Calculated properties

LiTlO2 (space group P3m1, no. 156); DFT (r2SCAN); theoretical density: 7.84 g/cm³; cohesive energy per atom: 3.58 eV atom⁻¹
Cs2Cu3SnF12 (space group R-3m, no. 166); r2SCAN+rVV10; theoretical density: 4.59 g/cm³; ΔE vs. competing phases: 8 meV atom⁻¹; cohesive energy per atom: 4.01 eV atom⁻¹
Li3PdNb2O4 (space group R-3m, no. 166); DFT (r2SCAN); theoretical density: 5.96 g/cm³; ΔE vs. competing phases: 53 meV atom⁻¹; cohesive energy per atom: 5.45 eV atom⁻¹; N(E_F): 0.05 per eV per atom
Pt3Sn7Bi2 (space group P3m1); DFT (r2SCAN); theoretical density: 10.05 g/cm³; ΔE vs. competing phases: 49 meV atom⁻¹; cohesive energy per atom: 3.98 eV atom⁻¹; N(E_F): 0.46 per eV per atom
SrGe(BO3)2 (space group R-3, no. 148); DFT (PBE); theoretical density: 4.12 g/cm³; ΔE vs. competing phases: 21 meV atom⁻¹; cohesive energy per atom: 6.03 eV atom⁻¹
LiTiIrSn (space group F-43m, no. 216); DFT (r2SCAN); theoretical density: 9.83 g/cm³; ΔE vs. competing phases: -84 meV atom⁻¹; cohesive energy per atom: 4.92 eV atom⁻¹
LaNi3Si3 (space group Pm-3n, no. 223); DFT (r2SCAN); theoretical density: 5.49 g/cm³; ΔE vs. competing phases: 284 meV atom⁻¹; cohesive energy per atom: 4.97 eV atom⁻¹; N(E_F): 0.54 per eV per atom
cubic SrVO3; r2SCAN+U; theoretical density: 5.45 g/cm³; ΔE vs. competing phases: 11 meV atom⁻¹; N(E_F): 0.27 per eV per atom
Ba3BeSe4 (space group I-43m, no. 217); r2SCAN+rVV10; theoretical density: 5.34 g/cm³; ΔE vs. competing phases: 200 meV atom⁻¹; cohesive energy per atom: 4.50 eV atom⁻¹
MgPdSi (space group Pnma, no. 62); DFT (r2SCAN); theoretical density: 5.47 g/cm³; ΔE vs. competing phases: 16 meV atom⁻¹; cohesive energy per atom: 4.04 eV atom⁻¹; N(E_F): 0.34 per eV per atom
TlCrF4 (space group C2/c, no. 15); r2SCAN+U; theoretical density: 6.30 g/cm³; ΔE vs. competing phases: -27 meV atom⁻¹
V3WAl2C2 (space group P3m1, no. 156); DFT (r2SCAN); theoretical density: 7.06 g/cm³; ΔE vs. competing phases: 44 meV atom⁻¹; cohesive energy per atom: 6.01 eV atom⁻¹; N(E_F): 0.53 per eV per atom
CoBeB (space group P-62m, no. 189); DFT (r2SCAN); theoretical density: 5.82 g/cm³; N(E_F): 0.32 per eV per atom
RbTlO (space group C2/m, no. 12); r2SCAN+rVV10; theoretical density: 6.83 g/cm³; cohesive energy per atom: 3.12 eV atom⁻¹
uranium(VI) oxide (space group P2/m, no. 10); r2SCAN+rVV10; theoretical density: 7.58 g/cm³; ΔE vs. competing phases: 82 meV atom⁻¹; cohesive energy per atom: 6.80 eV atom⁻¹; vs expt.: UO3 (orthorhombic): density 7.29 g/cm³ (printed as relative density)
PbCl2-type BaBrCl (space group Pnma); r2SCAN+rVV10; theoretical density: 4.54 g/cm³; ΔE vs. competing phases: -21 meV atom⁻¹; cohesive energy per atom: 4.50 eV atom⁻¹; vs expt.: BaBrCl (Pnma): density 4.5 g/cm³ (Eu-doped)